## tetragonal LaIrAs in #109
PBEsol results
calculated electronic band gap: 0.0 eV
lab value: band gap = 0 eV (a metal, no gap)